[DFT-HSE06] diamond cubic Si (space group Fd3̄m, cubic), Au–Te defect pair (Au_Si–Te_Si), charge +1, spin 1, about C3v symmetry, nucleus: Te with 3 Si at 2.57 Å and 1 Au at 2.74 Å, part of the defect, 2.74 Å from the atom with the most spin (remark: the ground state is unsure; the isotropic part lacks core polarization; in a test radical the isotropic part was over 25% off the all-electron value): ¹²⁵Te principal hyperfine coupling of smallest magnitude = 69.7 MHz, tellurium-125 hyperfine principal value, middle by magnitude = 69.7 MHz, principal hyperfine constant A of ¹²⁵Te with the greatest absolute value = 82.5 MHz